Computed values

LiSbTeO6 (P-31c) | DFT (r2SCAN) | net magnetic moment μ: 0.00 μB per atom